Q: What does r2SCAN ΔSCF give for Mg on Si's site next to a vacancy of O in α-quartz SiO2 (P3221) (charge 0, atom: O with 3 Si at 1.77 to 1.82 Å, 1.8 Å from the defect) (remark: such values missed their lab check; an unsure alignment)?
A: The O 1s core-electron binding energy shift (ΔCEBE) relative to the pristine lattice is 2.48 eV and the initial-state contribution to the O 1s core-level shift relative to the perfect crystal is 2.89 eV.